interstitial oxygen close to the interface of SiO2 with the (11-20) face of 4H-SiC (1.7 Å into the 4H-SiC from interface 2, bonded to 3 Si at charge +2, bonded to 1 C + 1 Si at charge -2) was studied in HISS (remark: one site in one model; includes a wider rearrangement of the stack; the same calculation in HSE06 missed its lab check), where its 0/-2 CTL referenced to the 4H-SiC VBM equals 3.48 eV.